aqueous species NiF(H2O)5⁺, octahedral, triplet / B3LYP-D4/C-PCM with no outer waters / r(Ni–F): 1.946 Å / shortest Ni–O(aqua) bond length: 2.104 Å / length of the longest nickel–water bond: 2.112 Å